crystal & symmetry & case & method & remark & result \\
\hline
Sr2CuSb2O8 & C2/m & - & DFT (PBEsol) & - & R at 589 nm 14.46 %; index of refraction at 589 nm 2.187; optical extinction coefficient at a wavelength of 589 nm 0.264; index of refraction at 193 nm 1.857; optical extinction coefficient at a wavelength of 193 nm 0.769 \\
PdPt3Si8 & Pm-3m, cubic & - & DFT (r2SCAN) & - & R at 589 nm 35.05 %; optical extinction coefficient at a wavelength of 589 nm 1.224; optical extinction coefficient at a wavelength of 193 nm 1.864 \\
Cr2Ir2CoNi & Pm, monoclinic & - & DFT (PBEsol) & - & R at 589 nm 70.22 %; index of refraction at 589 nm 4.250; optical extinction coefficient at a wavelength of 589 nm 5.434; index of refraction at 193 nm 0.995; optical extinction coefficient at a wavelength of 193 nm 2.352 \\
Sb2STe2 & P2/m, monoclinic & +1% axial strain in the [010] direction & rev-vdW-DF2 & - & R at 589 nm 70.93 %; index of refraction at 589 nm 4.071; optical extinction coefficient at a wavelength of 589 nm 5.504; index of refraction at 193 nm 1.339; optical extinction coefficient at a wavelength of 193 nm 1.413 \\
SiSe2 & P-3m1, trigonal & - & r2SCAN+D3(BJ) & - & R at 589 nm 30.47 %; index of refraction at 589 nm 3.431; optical extinction coefficient at a wavelength of 589 nm 0.325; index of refraction at 193 nm 2.436; optical extinction coefficient at a wavelength of 193 nm 2.738 \\
BaLuCuAlO5 & P4mm & - & MVS & - & R at 589 nm 5.726 %; index of refraction at 589 nm 1.605; optical extinction coefficient at a wavelength of 589 nm 0.156; index of refraction at 193 nm 2.245; optical extinction coefficient at a wavelength of 193 nm 0.352 \\
Ni7SiAs2 & I4/mmm, tetragonal & - & DFT (PBEsol) & - & R at 589 nm 63.98 %; index of refraction at 589 nm 2.152; optical extinction coefficient at a wavelength of 589 nm 3.736; index of refraction at 193 nm 1.666; optical extinction coefficient at a wavelength of 193 nm 1.811 \\
BaMoV2O8 & P-3m1, trigonal & - & DFT (PBEsol) & doubtful: two programs disagree under PBEsol & R at 589 nm 6.547 %; optical extinction coefficient at a wavelength of 589 nm 0.260; optical extinction coefficient at a wavelength of 193 nm 0.755 \\